{"formula": "cubic O3Sc2", "case": "N–H complex (N_O–H_i), charge 0, C1 symmetry, atom: the defect's N, with 1 H and 4 Sc as neighbours", "xc": "r2SCAN meta-GGA", "on-site force constant (stiffest axis, with all other atoms held) [eV/Å²]": 47.3, "on-site force constant (middle axis, with all other atoms held) [eV/Å²]": 16.9, "on-site force constant (softest axis, with all other atoms held) [eV/Å²]": 9.72}
{"formula": "monoclinic ZrO2(-111), hydroxylated (4.5 bridging OH per nm²)", "case": "reaction Hf(NMe2)4 → Hf(NMe2)3* + NMe2* (Hf(NMe2)4 = tetrakis(dimethylamido)hafnium), supercell area 1.33 nm², p_gas = 10 Pa", "xc": "transition-state theory on rev-vdW-DF2//r²SCAN+rVV10", "remark": "this method missed its lab check on sticking probabilities; includes a rearrangement of the surface; the product can fall back, so it assumes a further step that takes 1 s; with estimated vibrations", "log10 of the net rate per site in s⁻¹, ignoring competing reactions (150 °C)": -3.4, "log10 of the net rate per site in s⁻¹, ignoring competing reactions (250 °C)": -3.0, "log10 of the net rate per site in s⁻¹, ignoring competing reactions (350 °C)": -5.7, "log10 of the net rate per site in s⁻¹, ignoring competing reactions (450 °C)": -7.8}